At the DFT-PBE level, alpha-quartz germania (#154) shows a CBM effective mass of 0.41 mₑ.
At the mBJ level, ordered Mg0.375Cd0.125Zn0.5Te (#6) shows a CBM effective mass of 0.20 mₑ.
At the LDA (VWN) level, HfPtS2Se2 (Pm) shows a CBM effective mass of 0.50 mₑ.
According to DFT (LDA), K2AuF5 (Cmcm) (remark: doubtful) has a CBM effective mass of 6.51 mₑ.
At the DFT-PBEsol level, Y2ZrO5 (Pnma) shows a CBM effective mass of 0.56 mₑ.
According to DFT-r2SCAN, K3TaNb2O9 (Amm2) (+1.5% biaxial strain in the (100) plane) has a CBM effective mass of 0.56 mₑ.
In the lab, unstrained BP (zincblende, F-43m) shows an electron mass of 0.67 m_e (300 K). At the RPBE level, wurtzite boron phosphide (-1% equibiaxial strain in (0001)) shows a CBM effective mass of 0.35 mₑ.
According to GLLB-SC, BaCa2Sb2 (#164) has a CBM effective mass of 0.52 mₑ.